Relaxed structures from a DFT study of Al on Si's site near the interface of SiO2 on the polar faces of 4H-SiC

They can include metastable forms and reference structures, such as a clean host or a free molecule. Learned potentials proposed many of the starting structures, and made any amorphous part.

A periodic cell (AlC91H8O63Si119, charge +1), relaxed in r2SCAN:
282
Lattice="11.0972 0 0 -0.4268 11.089 0 -0.8096 0.6209 25.9901" pbc="T T T"
Al 8.466 7.367 0.274
C 4.094 4.624 0.506
C 8.432 9.274 0.524
C 3.274 7.644 0.641
C 4.954 1.635 0.678
C 1.112 5.315 0.706
C 0.273 8.403 0.749
C 10.911 0.272 0.753
C 7.999 1.097 0.759
C 1.901 2.436 0.776
C 6.979 3.853 0.802
C 6.312 6.769 0.848
C 5.386 9.815 0.778
C 2.369 10.607 0.754
C 9.955 3.271 0.882
Si 2.853 5.863 1.186
Si 3.644 2.903 1.258
Si -0.03 6.653 1.26
Si 1.991 8.872 1.346
Si 10.061 9.643 1.332
Si 7.108 10.348 1.26
Si 1.512 0.723 1.396
Si 6.604 2.158 1.389
Si 0.619 3.637 1.421
Si 5.729 5.08 1.361
Si 4.994 8.079 1.38
Si 4.087 11.04 1.372
Si 9.643 1.487 1.531
Si 8.499 4.481 1.59
C 7.763 6.505 1.748
C 2.773 5.832 3.123
C -0.259 6.542 3.119
C 3.628 2.877 3.178
C 5.712 5.059 3.25
C 7.844 7.167 3.179
C 4.901 8.048 3.234
C 1.929 8.798 3.217
C 10.014 9.516 3.203
C 7.073 10.274 3.171
C 4.059 11.011 3.245
C 1.488 0.663 3.266
C 6.607 2.117 3.266
C 0.633 3.611 3.28
C 9.62 1.386 3.351
C 8.704 4.312 3.388
Si 2.356 4.112 3.839
Si 1.496 7.057 3.799
Si 9.557 7.77 3.79
Si 6.63 8.508 3.799
Si 6.195 0.388 3.872
Si 3.204 1.155 3.872
Si 0.228 1.888 3.938
Si 8.303 2.588 3.949
Si 5.308 3.345 3.885
Si 10.435 4.825 3.885
Si 4.46 6.316 3.854
Si 3.631 9.287 3.877
Si 0.632 10.014 3.869
Si 8.75 10.735 3.889
Si 7.405 5.54 3.962
C 2.353 4.104 5.741
C 4.457 6.319 5.744
C 1.48 7.048 5.703
C 9.582 7.776 5.702
C 6.616 8.528 5.71
C 6.184 0.381 5.758
C 3.196 1.146 5.767
C 0.211 1.881 5.803
C 8.302 2.594 5.811
C 5.318 3.345 5.773
C 10.446 4.838 5.761
C 7.43 5.555 5.817
C 3.618 9.277 5.76
C 0.627 10.008 5.758
C 8.74 10.731 5.767
Si 1.49 0.646 6.41
Si 9.591 1.366 6.406
Si 6.591 2.101 6.407
Si 3.617 2.865 6.407
Si 0.646 3.614 6.389
Si 8.732 4.331 6.401
Si 5.722 5.079 6.404
Si 2.76 5.825 6.382
Si -0.223 6.562 6.357
Si 7.874 7.296 6.368
Si 4.902 8.042 6.373
Si 1.91 8.773 6.377
Si 10.016 9.499 6.38
Si 7.033 10.243 6.393
Si 4.048 10.998 6.401
C -0.213 6.567 8.234
C 7.873 7.314 8.241
C 1.484 0.647 8.293
C 9.585 1.365 8.27
C 6.584 2.101 8.279
C 3.614 2.865 8.298
C 0.646 3.611 8.263
C 8.74 4.333 8.268
C 5.722 5.088 8.272
C 2.757 5.827 8.277
C 4.898 8.045 8.265
C 1.911 8.773 8.268
C 10.016 9.508 8.268
C 7.024 10.255 8.284
C 4.042 10.999 8.292
Si 9.168 6.095 8.838
Si 7.88 0.893 8.929
Si 1.91 2.381 8.934
Si 10.044 3.083 8.867
Si 6.995 3.835 8.858
Si 4.029 4.59 8.935
Si 1.052 5.332 8.915
Si 6.172 6.812 8.901
Si 3.195 7.548 8.918
Si 0.202 8.281 8.902
Si 8.305 9.024 8.911
Si 5.318 9.764 8.929
Si 2.337 10.5 8.918
Si -0.658 11.239 8.914
Si 4.884 1.631 8.957
C 10.053 3.076 10.724
C 6.986 3.831 10.705
C 9.165 6.104 10.686
C 7.88 0.903 10.835
C 1.907 2.393 10.836
C 4.035 4.594 10.836
C 1.051 5.33 10.823
C 6.171 6.815 10.796
C 3.197 7.553 10.823
C 0.196 8.278 10.793
C 8.3 9.028 10.804
C 5.314 9.768 10.831
C 2.33 10.506 10.804
C -0.665 11.252 10.803
C 4.88 1.634 10.88
Si 8.735 4.338 11.119
Si 1.474 0.657 11.415
Si 5.772 5.078 11.406
Si -0.256 6.547 11.412
Si 7.885 7.284 11.406
Si 1.899 8.783 11.426
Si 10.016 9.524 11.409
Si 9.589 1.406 11.463
Si 6.607 2.146 11.467
Si 3.6 2.886 11.514
Si 0.605 3.608 11.466
Si 2.763 5.83 11.466
Si 4.905 8.045 11.475
Si 7.024 10.261 11.454
Si 4.024 10.981 11.488
C 8.739 4.327 12.843
C 1.477 0.663 13.27
C 5.814 5.069 13.286
C -0.286 6.523 13.316
C 7.901 7.258 13.305
C 1.878 8.783 13.3
C 10.015 9.543 13.278
C 7.022 10.265 13.342
C 9.583 1.438 13.437
C 6.619 2.163 13.399
C 0.565 3.615 13.415
C 2.78 5.847 13.37
C 4.919 8.043 13.417
C 4.02 10.967 13.408
C 3.582 2.909 13.475
Si 7.636 5.425 13.818
Si 8.356 2.865 13.898
Si 10.196 4.781 13.869
Si 4.55 6.288 13.935
Si 1.42 7.062 13.911
Si 9.595 7.803 13.873
Si 0.617 10.031 13.892
Si 8.73 10.764 13.946
Si 6.169 0.413 13.975
Si 3.163 1.134 13.969
Si 0.223 1.864 13.989
Si 5.347 3.401 13.978
Si 6.661 8.515 13.984
Si 3.556 9.205 14.04
Si 2.244 4.184 14.054
C 8.721 4.394 15.167
H 1.262 7.143 15.358
O 9.534 7.941 15.507
O 0.663 10.204 15.539
O 6.058 0.412 15.592
O 2.952 1.015 15.6
O 0.421 1.661 15.65
O 5.509 3.622 15.611
O 4.774 6.159 15.568
O 6.984 8.561 15.621
O 8.735 10.514 15.58
O 1.979 4.476 15.67
O 3.326 8.936 15.659
Si 1.517 0.544 16.212
Si 8.483 9.006 16.155
H 8.702 4.438 16.253
Si 5.17 4.909 16.534
Si 6.195 0.778 17.144
H 10.396 1.78 17.059
Si 2.383 5.13 17.106
O 2.44 6.746 17.113
Si 3.067 8.245 17.117
O 7.433 1.804 17.307
O 3.861 4.555 17.421
O 4.857 1.537 17.683
O 6.251 5.295 17.669
O 8.738 8.972 17.73
O 1.611 0.43 17.814
O 4.521 8.199 17.813
O 10.013 1.583 17.926
O 6.018 10.454 17.918
O 2.057 9.107 18.051
O 1.471 4.593 18.335
Si 8.599 2.189 18.356
O 8.7 3.809 18.518
O 8.921 6.5 18.728
Si 5.544 9.095 18.669
Si 1.427 10.329 18.903
Si 8.369 8.007 18.969
Si 4.518 2.257 19.096
O 6.759 8.113 19.091
O 2.95 2.609 19.281
Si 5.846 5.069 19.261
O 5.437 3.519 19.437
Si 8.664 5.094 19.501
O 0.016 10.015 19.618
Si 1.842 3.711 19.655
H 4.803 5.977 19.727
O 8.17 1.493 19.755
O 4.802 9.554 20.025
O 2.437 10.7 20.131
O 4.958 1.162 20.192
O 0.487 3.014 20.216
O 7.189 5.249 20.153
O 9.043 8.573 20.319
Si 3.982 10.804 20.609
O 9.743 4.87 20.686
Si 10.078 9.708 20.812
O 2.393 4.658 20.887
Si 8.645 1.185 21.253
Si -0.553 3.611 21.318
O 9.212 10.99 21.292
O 9.504 2.467 21.779
O 1.02 6.698 21.811
O 7.28 0.977 22.139
O -0.188 9.092 22.08
Si 1.636 5.239 22.198
O 4.339 10.81 22.189
O 0.371 4.24 22.526
Si 0.266 7.73 22.792
Si 5.555 11.54 22.963
O 10.002 7.017 23.395
O 2.576 5.46 23.509
O 5.331 1.493 23.99
O 1.298 7.959 24.031
O 6.117 10.397 23.969
O 8.722 10.798 24.156
O 4.272 3.713 24.251
O 8.755 4.755 24.271
O 5.102 6.043 24.326
O 0.052 11.43 24.327
O 2.703 1.649 24.362
O 9.889 2.379 24.41
O 4.117 8.32 24.393
O 2.428 10.172 24.351
Si 3.726 5.162 24.616
Si 9.755 6.002 24.607
O 6.951 8.152 24.569
Si 7.434 10.017 24.735
Si 4.157 2.222 24.798
Si 2.558 8.628 24.799
Si 10.141 0.836 24.875
Si 5.408 7.504 24.931
Si 1.556 11.399 24.904
Si 8.795 3.34 25.147
O 7.543 2.205 25.348
O 0.1 5.62 25.272
H -0.505 9.034 25.642
H 1.012 3.065 25.672
H 6.238 4.453 25.702
H 4.521 10.435 25.676
O 9.094 6.91 25.899

A periodic cell (AlC91H8O63Si119, net moment 1 μB), relaxed in r2SCAN:
282
Lattice="11.0972 0 0 -0.4268 11.089 0 -0.8096 0.6209 25.9901" pbc="T T T"
C 9.264 5.456 0.069
C 4.057 4.615 0.497
C 4.932 1.616 0.644
C 3.196 7.623 0.63
C 10.903 0.098 0.741
C 7.962 1.039 0.748
C 1.906 2.383 0.749
C 10.058 2.927 0.746
C 0.955 5.297 0.718
O 9.403 6.678 0.746
C 6.131 6.818 0.686
C 8.316 9.172 0.677
C 6.974 3.828 0.754
C 0.271 8.368 0.805
C 5.331 9.805 0.787
C 2.361 10.574 0.754
Si 3.638 2.889 1.23
Si 2.775 5.849 1.175
Si 8.72 4.129 1.25
Si 5.739 5.119 1.29
Si 4.909 8.065 1.332
Si 7.052 10.341 1.28
Si 1.49 0.663 1.368
Si 6.578 2.141 1.351
Si 0.61 3.556 1.371
Si -0.094 6.702 1.419
Al 7.829 7.451 1.373
Si 1.965 8.854 1.35
Si 10.007 9.529 1.377
Si 4.063 11.033 1.363
Si 9.66 1.297 1.484
C 8.762 4.371 3.147
C 2.771 5.842 3.123
C 6.608 2.144 3.233
C 3.638 2.895 3.158
C 0.635 3.603 3.244
C 5.745 5.106 3.188
C -0.203 6.588 3.247
C 4.904 8.069 3.221
C 1.938 8.812 3.235
C 7.05 10.311 3.204
C 4.058 11.034 3.243
C 1.491 0.668 3.251
C 9.623 1.377 3.319
C 7.904 7.327 3.309
C 10.024 9.528 3.26
Si 8.32 2.636 3.85
Si 5.327 3.386 3.838
Si 2.358 4.122 3.812
Si 10.46 4.847 3.838
Si 7.463 5.604 3.823
Si 4.474 6.34 3.822
Si 1.526 7.079 3.846
Si 6.192 0.424 3.87
Si 3.206 1.176 3.854
Si 0.228 1.891 3.91
Si 9.592 7.815 3.896
Si 6.618 8.565 3.856
Si 3.638 9.305 3.872
Si 0.641 10.03 3.878
Si 8.741 10.747 3.904
C 8.317 2.639 5.741
C 5.327 3.379 5.739
C 2.357 4.125 5.725
C 10.454 4.855 5.732
C 7.462 5.583 5.73
C 4.473 6.342 5.728
C 1.509 7.073 5.739
C 6.187 0.418 5.759
C 3.201 1.172 5.757
C 0.218 1.897 5.785
C 9.614 7.812 5.776
C 6.602 8.569 5.753
C 3.627 9.304 5.764
C 0.64 10.032 5.773
C 8.741 10.754 5.783
Si 1.498 0.671 6.401
Si 9.594 1.399 6.377
Si 6.604 2.142 6.369
Si 3.628 2.893 6.383
Si 0.651 3.632 6.366
Si 8.744 4.363 6.359
Si 5.751 5.109 6.355
Si 2.78 5.843 6.377
Si -0.2 6.578 6.365
Si 7.884 7.323 6.353
Si 4.902 8.067 6.379
Si 1.925 8.8 6.388
Si 10.03 9.534 6.403
Si 7.03 10.278 6.404
Si 4.054 11.027 6.394
C 0.655 3.632 8.249
C 8.748 4.359 8.241
C 5.742 5.114 8.242
C -0.198 6.58 8.244
C 7.877 7.332 8.235
C 1.492 0.673 8.291
C 9.589 1.397 8.253
C 6.598 2.131 8.255
C 3.627 2.889 8.283
C 2.772 5.844 8.277
C 4.899 8.065 8.273
C 1.92 8.798 8.28
C 10.025 9.539 8.286
C 7.028 10.283 8.294
C 4.048 11.024 8.29
Si 10.052 3.11 8.849
Si 7.008 3.862 8.837
Si 9.176 6.115 8.827
Si 7.888 0.922 8.918
Si 4.897 1.656 8.939
Si 1.922 2.405 8.922
Si 4.048 4.611 8.917
Si 1.066 5.348 8.91
Si 6.179 6.833 8.891
Si 3.201 7.567 8.92
Si 0.21 8.302 8.903
Si 8.309 9.046 8.906
Si 5.321 9.786 8.928
Si 2.343 10.526 8.918
Si -0.652 11.27 8.909
C 10.061 3.098 10.713
C 6.995 3.852 10.69
C 9.172 6.121 10.678
C 7.888 0.926 10.83
C 1.917 2.413 10.831
C 4.048 4.612 10.827
C 1.061 5.345 10.822
C 6.176 6.832 10.791
C 3.201 7.57 10.827
C 0.202 8.297 10.795
C 8.304 9.047 10.803
C 5.318 9.787 10.833
C 2.335 10.527 10.807
C -0.659 11.278 10.803
C 4.89 1.654 10.87
Si 8.742 4.357 11.111
Si 1.48 0.679 11.416
Si 5.781 5.095 11.397
Si -0.249 6.563 11.404
Si 7.891 7.301 11.397
Si 1.905 8.802 11.426
Si 10.021 9.545 11.403
Si 7.029 10.283 11.449
Si 9.596 1.429 11.458
Si 6.615 2.168 11.457
Si 3.61 2.903 11.505
Si 0.612 3.624 11.461
Si 2.773 5.846 11.461
Si 4.91 8.062 11.472
Si 4.029 11.001 11.486
C 8.745 4.341 12.836
C 1.481 0.679 13.275
C 5.821 5.083 13.28
C -0.279 6.536 13.307
C 7.907 7.273 13.296
C 1.883 8.799 13.301
C 10.021 9.561 13.274
C 7.025 10.283 13.341
C 9.589 1.455 13.439
C 6.625 2.18 13.392
C 0.57 3.627 13.416
C 2.788 5.86 13.369
C 4.924 8.057 13.418
C 4.022 10.983 13.409
C 3.588 2.921 13.472
Si 7.642 5.44 13.811
Si 8.361 2.881 13.893
Si 10.202 4.795 13.863
Si 4.558 6.3 13.935
Si 1.426 7.075 13.906
Si 9.602 7.818 13.861
Si 0.621 10.047 13.895
Si 8.734 10.78 13.942
Si 6.171 0.432 13.974
Si 3.165 1.148 13.978
Si 0.229 1.876 14.002
Si 5.352 3.415 13.974
Si 6.667 8.529 13.977
Si 3.56 9.219 14.042
Si 2.251 4.196 14.051
C 8.726 4.409 15.162
H 1.263 7.151 15.352
O 9.544 7.951 15.493
O 0.667 10.212 15.543
O 6.042 0.446 15.59
O 2.951 1.024 15.611
O 5.511 3.626 15.608
O 4.789 6.164 15.567
O 6.992 8.568 15.612
O 8.739 10.524 15.577
O 0.426 1.662 15.665
O 1.99 4.48 15.668
O 3.322 8.947 15.661
Si 8.492 9.013 16.146
Si 1.522 0.544 16.236
H 8.706 4.449 16.248
Si 5.18 4.913 16.535
H 10.379 1.757 17.096
Si 2.391 5.132 17.106
O 2.438 6.747 17.102
Si 3.066 8.247 17.119
Si 6.195 0.766 17.152
O 7.421 1.804 17.318
O 3.871 4.565 17.421
O 6.266 5.285 17.668
O 8.758 8.959 17.715
O 4.857 1.477 17.75
O 4.526 8.186 17.796
O 1.189 11.494 17.841
O 6.056 10.422 17.87
O 9.989 1.527 17.952
O 2.065 9.098 18.07
O 1.481 4.589 18.329
Si 8.581 2.15 18.391
O 8.709 3.769 18.553
Si 5.565 9.077 18.638
O 8.937 6.476 18.709
Si 8.378 7.984 18.945
O 6.766 8.073 19.039
Si 1.45 10.312 18.951
Si 4.532 2.233 19.154
O 2.973 2.633 19.314
Si 5.868 5.049 19.264
O 5.476 3.493 19.428
Si 8.686 5.079 19.508
Si 1.846 3.727 19.668
H 4.814 5.944 19.73
O 0.056 9.981 19.695
O 8.126 1.42 19.765
O 4.842 9.562 19.986
O 0.493 3.006 20.197
O 7.209 5.246 20.152
O 2.485 10.671 20.163
O 4.948 1.17 20.289
O 9.022 8.572 20.292
O 9.776 4.877 20.68
Si 4.034 10.772 20.663
Si 10.062 9.67 20.85
O 2.353 4.704 20.891
Si 8.634 1.148 21.269
Si -0.551 3.59 21.306
O 9.229 10.978 21.313
O 9.475 2.467 21.707
O 0.87 6.653 21.873
O -0.316 9.005 22.143
O 7.317 0.919 22.201
Si 1.58 5.236 22.223
O 4.466 10.679 22.219
O 0.375 4.161 22.534
Si 0.092 7.643 22.888
Si 5.604 11.483 23.059
O 2.518 5.5 23.516
O 9.832 6.9 23.473
O 5.245 1.518 23.889
O 8.871 4.354 24.06
O 1.143 7.942 24.091
O 4.115 3.68 24.211
O 6.156 10.521 24.215
O 9.778 1.935 24.255
O 5.087 5.966 24.295
O 3.978 8.172 24.254
O 2.449 10.113 24.343
O 8.751 10.312 24.3
O 0.044 11.173 24.329
O 2.629 1.578 24.352
O 6.799 8.14 24.398
Si 3.682 5.159 24.599
Si 9.558 5.753 24.593
Si 4.082 2.189 24.755
Si 5.347 7.477 24.843
Si 2.485 8.556 24.769
Si 7.349 9.658 24.851
Si 1.539 11.303 24.901
Si 9.671 11.555 24.868
Si 8.827 3.01 25.01
O 7.465 2.067 25.323
O -0.028 5.627 25.277
H 1.021 3.01 25.644
H 6.166 4.421 25.65
H -0.56 8.927 25.701
H 4.498 10.442 25.684

A periodic cell (AlC91H8O63Si119, charge +1), relaxed in HSE06:
282
Lattice="11.0972 0 0 -0.4268 11.089 0 -0.8096 0.6209 25.9901" pbc="T T T"
C 9.901 6.03 0.173
C 4.051 4.602 0.501
C 3.188 7.639 0.632
C 4.925 1.613 0.663
C 1.052 5.238 0.678
O 8.73 5.744 0.685
C 6.066 6.811 0.693
C 8.34 9.076 0.686
C 10.878 0.139 0.771
C 7.969 1.044 0.754
C 1.886 2.376 0.772
C 10.004 3.056 0.812
C 6.952 3.817 0.804
C 0.291 8.424 0.775
C 5.337 9.806 0.796
C 2.36 10.596 0.768
Si 3.626 2.881 1.249
Si 2.826 5.864 1.203
Si 5.704 5.113 1.316
Si 4.89 8.075 1.35
Si 7.069 10.309 1.29
Si 1.482 0.666 1.4
Si 6.559 2.115 1.386
Si 0.617 3.558 1.412
Si 8.616 4.106 1.448
Si 0.021 6.732 1.355
Al 7.756 7.365 1.394
Si 1.978 8.882 1.36
Si 10.004 9.535 1.389
Si 4.065 11.036 1.382
Si 9.642 1.342 1.522
C 2.772 5.842 3.13
C 3.631 2.89 3.17
C 5.732 5.099 3.21
C -0.217 6.573 3.187
C 4.898 8.066 3.232
C 1.932 8.811 3.237
C 7.055 10.3 3.205
C 1.485 0.666 3.271
C 9.616 1.38 3.346
C 6.6 2.131 3.26
C 0.632 3.607 3.265
C 8.732 4.348 3.253
C 7.9 7.299 3.316
C 10.022 9.522 3.261
C 4.054 11.027 3.256
Si 2.36 4.12 3.832
Si 4.469 6.341 3.846
Si 1.519 7.077 3.841
Si 6.186 0.408 3.887
Si 3.202 1.17 3.873
Si 0.225 1.887 3.936
Si 8.302 2.605 3.916
Si 5.317 3.376 3.864
Si 10.457 4.845 3.86
Si 7.436 5.595 3.881
Si 9.59 7.806 3.884
Si 6.615 8.558 3.865
Si 3.633 9.302 3.888
Si 0.637 10.026 3.893
Si 8.742 10.738 3.917
C 2.355 4.121 5.732
C 10.45 4.854 5.739
C 4.466 6.338 5.738
C 1.499 7.066 5.729
C 6.184 0.407 5.768
C 3.198 1.167 5.766
C 0.213 1.895 5.799
C 8.309 2.625 5.779
C 5.322 3.372 5.753
C 7.449 5.578 5.76
C 9.611 7.801 5.764
C 6.6 8.562 5.754
C 3.621 9.297 5.771
C 0.636 10.027 5.777
C 8.738 10.746 5.788
Si 1.496 0.665 6.414
Si 9.593 1.387 6.398
Si 6.594 2.129 6.392
Si 3.623 2.886 6.398
Si 0.649 3.63 6.378
Si 8.739 4.357 6.379
Si 5.738 5.102 6.377
Si 2.773 5.839 6.386
Si -0.205 6.575 6.373
Si 7.881 7.32 6.364
Si 4.898 8.062 6.389
Si 1.919 8.794 6.394
Si 10.028 9.524 6.408
Si 7.028 10.27 6.415
Si 4.049 11.02 6.406
C 8.746 4.353 8.248
C 5.735 5.108 8.249
C -0.2 6.576 8.242
C 7.876 7.329 8.236
C 1.489 0.667 8.294
C 9.587 1.387 8.261
C 6.591 2.122 8.265
C 3.622 2.883 8.288
C 0.653 3.628 8.251
C 2.767 5.839 8.277
C 4.897 8.06 8.273
C 1.917 8.79 8.277
C 10.023 9.53 8.284
C 7.026 10.276 8.296
C 4.045 11.017 8.293
Si 7.003 3.854 8.841
Si 9.174 6.112 8.828
Si 7.885 0.914 8.927
Si 4.891 1.649 8.95
Si 1.918 2.399 8.928
Si 10.051 3.102 8.854
Si 4.042 4.606 8.924
Si 1.062 5.343 8.915
Si 6.177 6.828 8.896
Si 3.199 7.562 8.923
Si 0.208 8.296 8.905
Si 8.308 9.041 8.911
Si 5.319 9.78 8.933
Si 2.341 10.518 8.921
Si -0.654 11.261 8.915
C 10.061 3.09 10.708
C 6.992 3.845 10.686
C 9.172 6.118 10.671
C 7.886 0.92 10.829
C 1.915 2.408 10.828
C 4.046 4.607 10.824
C 1.06 5.339 10.818
C 6.175 6.828 10.786
C 3.201 7.564 10.822
C 0.202 8.29 10.79
C 8.303 9.041 10.799
C 5.317 9.781 10.83
C 2.335 10.521 10.804
C -0.661 11.271 10.799
C 4.887 1.648 10.87
Si 8.741 4.351 11.095
Si 1.479 0.673 11.41
Si 5.78 5.09 11.392
Si -0.25 6.557 11.4
Si 7.891 7.295 11.393
Si 1.904 8.795 11.421
Si 10.021 9.538 11.398
Si 7.028 10.277 11.446
Si 9.595 1.423 11.458
Si 6.614 2.162 11.456
Si 3.607 2.899 11.504
Si 0.611 3.619 11.46
Si 2.772 5.84 11.457
Si 4.909 8.057 11.47
Si 4.029 10.995 11.486
C 8.746 4.335 12.816
C 1.481 0.675 13.263
C 5.824 5.078 13.269
C -0.279 6.528 13.297
C 7.907 7.265 13.284
C 1.884 8.793 13.291
C 10.022 9.554 13.264
C 7.025 10.277 13.331
C 9.588 1.449 13.428
C 6.626 2.176 13.383
C 0.569 3.622 13.406
C 2.79 5.856 13.356
C 4.925 8.052 13.407
C 4.024 10.977 13.405
C 3.587 2.919 13.461
Si 10.2 4.788 13.845
Si 7.645 5.432 13.793
Si 9.602 7.81 13.848
Si 8.362 2.878 13.875
Si 4.56 6.294 13.922
Si 1.427 7.068 13.894
Si 0.623 10.043 13.882
Si 8.735 10.771 13.931
Si 6.173 0.428 13.969
Si 3.165 1.144 13.963
Si 0.228 1.87 13.991
Si 5.353 3.412 13.962
Si 2.249 4.194 14.04
Si 6.67 8.523 13.963
Si 3.559 9.211 14.035
C 8.727 4.402 15.132
H 1.267 7.14 15.341
O 9.545 7.942 15.477
O 0.672 10.211 15.525
O 6.059 0.452 15.584
O 2.95 1.026 15.592
O 0.424 1.655 15.65
O 5.511 3.627 15.592
O 4.789 6.157 15.55
O 6.999 8.559 15.592
O 3.324 8.935 15.65
O 8.743 10.51 15.56
O 1.986 4.484 15.652
Si 8.494 9.001 16.126
Si 1.524 0.542 16.213
H 8.71 4.444 16.217
Si 5.175 4.909 16.519
Si 6.202 0.765 17.147
H 10.383 1.762 17.09
Si 2.389 5.134 17.088
O 2.436 6.748 17.089
Si 3.066 8.245 17.109
O 7.432 1.79 17.331
O 3.866 4.565 17.401
O 4.868 1.484 17.74
O 6.254 5.275 17.658
O 8.752 8.949 17.696
O 4.519 8.195 17.799
O 1.206 11.493 17.815
O 6.044 10.423 17.869
O 10.002 1.557 17.953
O 2.062 9.094 18.056
O 1.486 4.59 18.317
Si 8.592 2.167 18.386
O 8.704 3.787 18.529
Si 5.561 9.081 18.638
O 8.931 6.488 18.723
Si 8.375 7.996 18.938
Si 1.459 10.317 18.925
O 6.767 8.089 19.044
Si 4.525 2.232 19.138
O 2.962 2.613 19.286
Si 5.849 5.049 19.25
O 5.446 3.5 19.431
Si 8.666 5.084 19.496
Si 1.853 3.718 19.642
H 4.803 5.955 19.716
O 0.056 10.014 19.659
O 8.158 1.469 19.783
O 4.848 9.563 19.993
O 7.191 5.239 20.139
O 2.488 10.661 20.148
O 0.498 3.024 20.197
O 4.937 1.172 20.276
O 9.031 8.599 20.275
O 9.747 4.868 20.676
Si 4.034 10.775 20.65
Si 10.075 9.699 20.812
O 2.389 4.675 20.87
Si 8.656 1.168 21.277
Si -0.546 3.607 21.296
O 9.239 10.989 21.314
O 9.512 2.469 21.753
O 0.991 6.689 21.812
O -0.262 9.034 22.09
O 7.336 0.931 22.213
Si 1.629 5.24 22.181
O 4.474 10.697 22.21
O 0.375 4.227 22.51
Si 0.203 7.685 22.802
Si 5.615 11.486 23.05
O 9.973 6.902 23.407
O 2.553 5.468 23.492
O 5.259 1.499 23.917
O 1.203 7.965 24.047
O 4.184 3.686 24.248
O 8.855 4.526 24.212
O 6.162 10.514 24.211
O 9.775 2.063 24.342
O 5.085 5.988 24.309
O 3.999 8.225 24.259
O 8.736 10.401 24.335
O 2.637 1.615 24.372
O 6.814 8.132 24.427
O 2.429 10.152 24.364
O 0.025 11.271 24.357
Si 3.697 5.154 24.594
Si 9.785 5.823 24.573
Si 4.103 2.19 24.769
Si 2.505 8.595 24.768
Si 7.357 9.665 24.846
Si 5.338 7.496 24.85
Si 1.528 11.351 24.916
Si 9.653 11.648 24.896
Si 8.796 3.118 25.079
O 0.171 5.593 25.254
O 7.458 2.139 25.366
H 1.002 3.003 25.668
H 6.202 4.42 25.702
H -0.536 9.032 25.671
H 4.5 10.441 25.693
